Task: estimate the MS2 result for Hf2TiS3Se3 [R3].
Answer: directionally averaged hole effective mass (harmonic mean) 0.271 m_e

Task: estimate the HSE result for a (001)-oriented MoO6Si2 surface [C2/c, #15] (4.9 Å film).
Answer: theoretical direct band gap 1.608 eV

Task: estimate the HSE result for the (10-10) surface of ZrNi2Sn [P63/mmc] (11.0 Å film) (remark: doubtful: it includes the strain energy of another functional's geometry).
Answer: specific surface energy 2.19 J m⁻²

Q: What does r²SCAN give for a neutral platinum-on-aluminum antisite defect (next to 5 Al, 4 Ni and 4 Pt) in Al5Co2Ni2Pt [P4mm, #99] (40-atom cell, from the pure elements) (remark: doubtful)?
A: The defect formation energy is 0.82 eV.

Q: What does r²SCAN give for tantalum-site titanium in SnTa2 [I4/mmm, #139] (1 in 18)?
A: The density of states N(E) averaged over approximately E_F ± 0.4 eV is 0.461 states/eV per atom.

Q: What does MACE-MPA-0 (machine-learned potential) give for Ge6MgN6O6Pb2 [R-3, #148]?
A: The heat of formation is -0.75 eV/atom.

Task: estimate the r²SCAN result for F substituting for O (site 1 of 3) in GeGa2O4 [Ama2] (1 in 24).
Answer: lattice constant a 8.333 angstrom, cell parameter along the b axis 9.840 angstrom, lattice parameter c 5.111 angstrom, mean dopant-site bond length (CN = 2) 1.933 angstrom and relative change in volume per atom 1.884 %

Task: estimate the r²SCAN result for NbNi2Si4Ta3 [Cm, #8].
Answer: density 10.28 g/cm3, ⟨d_NN⟩ 2.408 angstrom, lattice constant a 8.498 angstrom, cell parameter along the b axis 5.021 angstrom, lattice parameter c 7.243 angstrom and β (conventional cell) 115.2 °

Q: What does r²SCAN give for phosphorus-site antimony in FeO5PZn [P-1, #2] (1 in 4)?
A: The total spin moment m_s of the cell is 0.000 μ_B and the largest atomic spin magnetic moment is 3.962 μ_B.

Q: What does GFN1-xTB (tight binding) give for MoSe8Ti5 [P-1, #2] (close pair) (remark: doubtful: it includes the strain energy of another functional's geometry)?
A: The energy change ΔE on forming the pair from isolated defects is -0.109 eV.

Task: estimate the GGA-PBEsol result for C2HfSc3Sn2 [P3m1, #156].
Answer: density of states N(E) averaged over approximately E_F ± 0.4 eV 0.331 states/eV per atom

Task: estimate the GGA-PBEsol result for Al2HfSc9 [P4/mmm, #123].
Answer: density of states N(E) averaged over approximately E_F ± 0.4 eV 1.276 states/eV per atom

Task: estimate the r2SCAN+D3(BJ) result for a (110)-oriented AgAlO2 surface [I-42d, #122] (10.5 Å film).
Answer: E_vac − E_CBM 4.60 eV

Q: What does r²SCAN give for germanium-site silver in stannite Cu2GeS4Zn (1 in 4)?
A: The substitution energy E_sub is 2.05 eV.

Task: estimate the DFT-LDA result for a (100)-oriented InIr2Zr surface [I4/mmm, #139] (6.4 Å film) (remark: doubtful: it includes the strain energy of another functional's geometry).
Answer: specific surface energy 2.28 J m⁻²

Q: What does PET-OMAD-S (machine-learned potential) give for ordered PtTe0.75Se1.25 [Pm, #6]?
A: The VRH shear modulus G is 28.97 GPa, the polycrystalline Young's modulus (Hill) is 77.70 GPa, the highest Γ-point phonon frequency of the simulation cell is 222.3 cm^-1, the formation energy referenced to the Pnma phases of PtTe2 and PtSe2 is 7.699 meV per atom, the polycrystalline Poisson's ratio ν (Hill average) is 0.341 and the polycrystalline P-wave velocity is 3.471 km s⁻¹.

Q: What does GGA-PBEsol give for the (11-20) surface of Cs3RbK2Sb2 [P3m1] (15.4 Å film)?
A: The theoretical direct band gap is 0.171 eV.

Q: What does HSE12s give for a (10-10)-oriented CrRh5 surface [P-62m, #189] (16.0 Å film)?
A: The density of states N(E) averaged over approximately E_F ± 0.2 eV is 0.806 states/eV per atom.

Task: estimate the PET-OMat-S (machine-learned potential) result for Ge2Hf3Ni2Si2 [Cm, #8].
Answer: heat of formation -0.65 eV/atom

Q: What does TASK give for a (101)-oriented Cs2I4Te surface [I4/mmm, #139] (19.3 Å film)?
A: The E_vac − E_CBM is 2.69 eV.

Q: What does r²SCAN give for Li2MgSe4Si [I-42m, #121]?
A: The directionally averaged hole effective mass (harmonic mean) is 1.302 m_e, the VRH shear modulus G is 17.03 GPa, the polycrystalline Young's modulus (Hill) is 44.55 GPa, the c11 is 58.04 GPa, the c12 is 37.22 GPa and the c13 is 28.64 GPa.

Q: What does SevenNet-0 (machine-learned potential) give for a neutral palladium-on-scandium antisite defect in PdPtScZn [I-4m2, #119] (32-atom cell, from the pure elements)?
A: The defect formation energy is 1.85 eV.

Q: What does GGA-PBEsol give for Ag substituting for Ru in YRuGa5 [P4/mmm] (1 in 4)?
A: The substitution energy E_sub is 1.31 eV.

Q: What does HSE06+D3(BJ) give for a nanosheet of I2OTh [R3m, #160] (2 layers)?
A: The theoretical direct band gap is 2.473 eV.

Q: What does HISS give for the (110) surface of Sc2IrCo [Fm-3m] (8.9 Å film) (remark: doubtful)?
A: The work function Φ is 3.83 eV.

Q: What does r²SCAN give for tin-site rhenium in NiAs-type CuSn [P63/mmc, #194] (1 in 16)?
A: The lattice constant a is 4.118 angstrom, the lattice parameter c is 4.986 angstrom, the mean dopant-site bond length (CN = 6) is 2.602 angstrom and the relative change in volume per atom is -1.788 %.

Q: What does GGA-PBEsol give for Ag2O4Sc [I41/a, #88]?
A: The volume per atom is 11.3 Å3/atom.

Q: What does r2SCAN+rVV10 give for a nanosheet of GeO [Pmn21, #31] (2 layers)?
A: The ⟨d_NN⟩ is 1.925 angstrom, the thickness d from the bottommost to the topmost atom is 6.906 angstrom and the mean interlayer d-spacing is 4.716 angstrom.

Task: estimate the r²SCAN result for nitrogen-site germanium in MoNNa5O4 [Cmcm, #63] (1 in 4).
Answer: substitution energy E_sub 3.22 eV

Q: What does r²SCAN give for a (110)-oriented HfInSc2 surface [P4/mmm, #123] (9.2 Å film)?
A: The work function Φ is 3.71 eV.

Q: What does GGA-PBEsol give for the (100) surface of LaPdGa2Si [Imm2] (12.5 Å film)?
A: The density of states N(E) averaged over approximately E_F ± 0.2 eV is 0.405 states/eV per atom.

Q: What does r2SCAN+rVV10 give for FeNi5 [P4/mmm, #123]?
A: The volume per atom is 10.6 Å3/atom.